## Ag1 Ir2 Zn5 (space group I4/mmm, tetragonal)
MS0 results
density of states within about 0.2 eV of the Fermi level: 0.373 states/eV per atom